DFT results

The (010) surface of Ba6Ag2Zn (Fmmm) was studied in r2SCAN meta-GGA, where its E_surf equals 0.31 J/m2. Within HSE06 hybrid DFT, CuIn2AsTe2 (Cm) (carriers: electrons) is found to have a smallest principal electron effective mass (HSE06) of 0.05 m_0, a largest principal electron effective mass (HSE06) of 0.06 m_0, an assured DOS mass m_d* for electrons from HSE06 of 0.05 m_0, an n-type Fermi surface complexity factor N_v*K* from HSE06 of 0.9, an assured electron Fermi-surface complexity factor N_v*K* at the HSE06 level of 0.9 and a HSE06 minimum direct CB1–CB2 splitting near the CBM of 1.78 eV. Within r2SCAN+rVV10, the (021) surface of Sr2CdP2 (Cmc21) (remark: may be polar) is found to have an E_surf of 0.97 J/m2. Within r2SCAN+rVV10, a (221)-oriented surface of MnMg3Se4 (P-43m) (remark: may be polar) is found to have an E_surf of 0.84 J/m2. Sc4In2O9 (P-1) was studied in r2SCAN+rVV10, where its bulk modulus K equals 188 GPa. Within r2SCAN with independent particles and HSE06's gap, where absorption reaches 1 per μm, CuSbS2 (Pnma) (remark: by direct transitions alone, 0.23 eV above the indirect gap) is found to have a photon energy at α = 1 × 10⁴ cm⁻¹ of 1.95 eV. A (0001)-oriented surface of AlTe (R3m) was studied in r2SCAN+D4, where its E_surf equals 0.09 J/m2. Within r2SCAN meta-GGA, Zr5N2 (C2/c) is found to have a 300 K resistivity of 8-nm-wide square nanowires from r2SCAN, corrected for spin-orbit interaction where applicable of 105.9 micro-ohm cm, a τ_Drude (300 K, r2SCAN, SOC-corrected where applicable) of 10.6 fs, a phonon contribution to the resistivity at 77 K from Ziman's formula with the r2SCAN functional and any spin-orbit coupling (SOC) correction of 12.41 micro-ohm cm, a plasma frequency (r2SCAN, with any SOC correction) of 2.18 eV, a d ln ρ_e-ph/dT at room temperature (r2SCAN, SOC-corrected where applicable) of 0.389 % per K and a resistivity anisotropy ρ_max/ρ_min of 1.36.